Computed values

CoFeNi8 in #83
functional: MACE-MPA-0 (machine-learned potential)
bulk modulus B_0: 209 GPa

InN3ScY in #5
functional: DD-r2SCANH
computed widest gap in the density of states around E_F: 2.740 eV
computed E_gap (HOMO-LUMO): 2.740 eV

Mg2SiTe4 in #121, As incorporated on the Te sublattice, sublattice concentration 1/20
functional: WC
remark: doubtful: it includes the strain energy of another functional's geometry
energy of substitution: 1.26 eV

AuHf2Rh2 (100) surface in #127, 11.0 Å thick film
functional: BEEF-vdW
remark: doubtful
density of electronic states g(E) within roughly 0.2 eV on either side of the Fermi level: 0.549 states/eV per atom

ordered Mg0.5Hg0.5I (11-20) surface in #166, 6.1 Å thick film
functional: SevenNet-l3i5 (machine-learned potential)
E_surf: 0.09 J/m²

ordered Mg0.6Hg0.4Se in #119
functional: BLYP+D3(BJ)
electron effective mass: 0.12 m₀

La2CuNiRu2Ge4 in C222
functional: r2SCAN+rVV10
density of electronic states g(E) within roughly 0.4 eV on either side of the Fermi level: 0.656 states/eV per atom
energy of mixing ΔE_mix (reference states: LaNiRuGe2 and LaCuRuGe2, both in space group I-4m2): 0.413 meV/atom

Pd9AgSn2 in P4/mmm, neutral C interstitial, 24-atom cell, from the pure elements
functional: r2SCAN+SOC
remark: doubtful: it includes the strain energy of another functional's geometry
energy of formation: 1.37 eV

3R-silver indium oxide, Re incorporated on the Ag sublattice, sublattice concentration 1/7
functional: hybrid DFT (HSE06)
computed widest gap in the density of states around E_F: 0.230 eV
computed E_gap (HOMO-LUMO): 0.230 eV
total spin moment m_s of the cell: 4 Bohr magnetons
lab value: undoped AgInO2 (R-3m): band gap 2.0 eV

cubic SrTiO3 in Pm-3m, Hf substituting for Sr, 1 in 8
functional: PBEsol+U
remark: doubtful: the moment doesn't fit the electron count, so bands are partly filled on this k-mesh
total spin moment m_s of the cell: 0.683 Bohr magnetons
maximum local spin moment: 0.115 Bohr magnetons

O11SrTa4 in #182, Pd incorporated on the Ta sublattice (site 1 of 2), sublattice concentration 1/8
functional: DFT (r2SCAN)
energy of substitution: 11.66 eV

Ca2Pd9Sb4 in #164, neutral Pd vacancy defect (next to 3 Ca, 5 Pd and 3 Sb), 45-atom supercell
functional: DFT (r2SCAN)
density of electronic states g(E) within roughly 0.4 eV on either side of the Fermi level: 0.464 states/eV per atom

At4Hf in #2, Bi incorporated on the Hf sublattice, sublattice concentration 1/6
functional: DFT (PBEsol)
remark: doubtful: it includes the strain energy of another functional's geometry
energy of substitution: 2.43 eV

ordered Cd0.25Zn0.75S0.75Se0.25 in #156, neutral S vacancy defect (site 3 of 6), 48-atom host supercell, chemical potentials taken from the elemental phases
functional: PET-OMat-S (machine-learned potential)
energy of formation: 3.21 eV

C15 Co2Ti in #227, K incorporated on the Ti sublattice, sublattice concentration 1/8
functional: DFT (r2SCAN)
energy of substitution: 5.41 eV

Cl6LiTiTl2 in #148
functional: PBEsol+DMFT
largest long-lived d-shell local moment in the paramagnetic state: 0.997 Bohr magnetons
highest instantaneous on-site magnetic moment of the d electrons: 1.387 Bohr magnetons

I4Na2Sn in #65
functional: hybrid DFT (HSE06)
formation energy per atom: -1.10 eV/atom

Co3CuAl4 in P4/mmm
functional: DFT (r2SCAN)
formation energy per atom: -0.47 eV/atom

Al2CuRu in #225
functional: DFT (r2SCAN)
computed energy band gap: 0.00 eV

Co7Ga in #225
functional: DFT (PBEsol)
density of electronic states g(E) within roughly 0.4 eV on either side of the Fermi level: 1.398 states/eV per atom
spin polarization near E_F: -54.69 %
maximum local spin moment: 1.508 Bohr magnetons

Fe6GaIr in #166, Cd incorporated on the Ga sublattice, sublattice concentration 1/4
functional: PBEsol+DMFT
largest long-lived d-shell local moment in the paramagnetic state: 2.126 Bohr magnetons
highest instantaneous on-site magnetic moment of the d electrons: 2.509 Bohr magnetons

CuSiY in #129, Pb incorporated on the Si sublattice, sublattice concentration 1/8
functional: DFT (r2SCAN)
density of electronic states g(E) within roughly 0.4 eV on either side of the Fermi level: 0.330 states/eV per atom

vanadium aluminum carbide MAX phase in #194, Cr incorporated on the Al sublattice, doped with 12.5% chromium
functional: DFT (PBEsol)
remark: doubtful
total spin moment m_s of the cell: 0.957 Bohr magnetons
maximum local spin moment: 1.666 Bohr magnetons

CuLa4Zn (110) surface in #123, 5.2 Å thick film
functional: HSE12
density of electronic states g(E) within roughly 0.2 eV on either side of the Fermi level: 0.735 states/eV per atom